Computed values

When IrKSe₂(112̄0) in R3̄m (11.6 Å thick) is calculated with DFT-HSE06, the conduction band minimum below the vacuum level is 2.9 eV.
We ran DFT-r2SCAN on Al₃InP₂As₂(0 1 0) in Cm (8.0 Å thick) and found that its conduction band minimum below the vacuum level is 4.1 eV.
When rubidium calcium trichloride(112̄0) in R3c (7.5 Å thick) is calculated with DFT-PBEsol, the conduction band minimum below the vacuum level is 2.0 eV.
We ran PBEsol+D3(BJ) on TlKCl₄(0 0 1) in I4₁/a (11.3 Å thick) and found that its conduction band minimum below the vacuum level is 5.0 eV.
We ran DFT-HSE06 on the (100) surface of MgCdZn2O4 in I-4m2 (11.1 Å film) and found that its conduction band minimum below the vacuum level is 3.2 eV.
When CuBaSb(112̄0) in P6₃/mmc (6.8 Å thick) is calculated with DFT-r2SCAN, the conduction band minimum below the vacuum level is 2.9 eV.
When the (100) surface of CsCuS in Cmcm (5.3 Å film) is calculated with optPBE-vdW, the conduction band minimum below the vacuum level is 1.5 eV.
When Cd₂PbSe₃(0 1 0) in C2/c (18.5 Å thick) is calculated with DFT-PBEsol, the conduction band minimum below the vacuum level is 4.3 eV.
We ran PBEsol+D3 on the (100) surface of In4AlP2Sb3 in C2 (9.7 Å film) and found that its conduction band minimum below the vacuum level is 3.3 eV.
When a sheet of InSbSeTe2 in R-3m (1 layer) is calculated with HSE06+D3 (remark: doubtful), the conduction band minimum below the vacuum level is 4.7 eV.
We ran DFT-r2SCAN on the (100) surface of KInTe2 in I4/mcm (12.8 Å film) and found that its conduction band minimum below the vacuum level is 3.9 eV.
When the (001) surface of Tl2ZrBr6 in C2/m (12.2 Å film) is calculated with optB88-vdW, the conduction band minimum below the vacuum level is 4.2 eV.
We ran DFT (LDA) on a sheet of BiSbSe2Te in R3m (1 layer) and found that its conduction band minimum below the vacuum level is 5.0 eV.
When the (11-20) surface of Ca3N2 in P-3m1 (11.5 Å film) is calculated with DFT-r2SCAN, the conduction band minimum below the vacuum level is 1.8 eV.
When RuMgO₄(0 0 1) in P2₁/c (5.0 Å thick) is calculated with MS0, the conduction band minimum below the vacuum level is 5.2 eV.
When ilmenite-type zinc metasilicate(112̄0) in R3̄ (4.8 Å thick) is calculated with DFT-PBEsol, the conduction band minimum below the vacuum level is 4.1 eV.
We ran HSEsol on SnFrTe₃(0 0 1) in P1̄ (7.1 Å thick) and found that its conduction band minimum below the vacuum level is 3.2 eV.
When tetragonal hafnium(IV) oxide(1 0 1) (8.8 Å thick) is calculated with DFT-r2SCAN, the conduction band minimum below the vacuum level is 2.2 eV. Experimentally, HfO2 (phase not stated) has an electron affinity of 2.7 eV.
We ran r²SCAN+SOC on HgAg₂SiSe₃Te(0 1 0) in Cm (8.3 Å thick) and found that its conduction band minimum below the vacuum level is 4.3 eV.
When a freestanding sheet of Mo₄TiS₈Se₂ is calculated with DFT (LDA) (remark: doubtful), the conduction band minimum below the vacuum level is 5.8 eV.
When the point defect Cd(Zn) in a sheet of zinc molybdenum oxide (1 of 6 replaced) is calculated with HISS (remark: doubtful), the conduction band minimum below the vacuum level is 4.2 eV.
We ran HISS on the (110) surface of Nb2RuTe4 in C2/m (10.6 Å film) (remark: doubtful) and found that its conduction band minimum below the vacuum level is 4.5 eV.
When the (001) surface of CdSnGe2O6 in C2/c (10.5 Å film) is calculated with DFT-HSE06, the conduction band minimum below the vacuum level is 3.5 eV.
We ran DFT-PBEsol on the (010) surface of MgZn4Se4Te in Imm2 (8.2 Å film) and found that its conduction band minimum below the vacuum level is 3.8 eV.